First-principles data

Within r2SCAN+rVV10, Fe2SiO3Se (Pbcm) is found to have a theoretical density of 4.71 g/cc, a ΔE vs. competing phases of 125 meV atom⁻¹ and a cohesive energy (E_coh) of 5.42 eV atom⁻¹.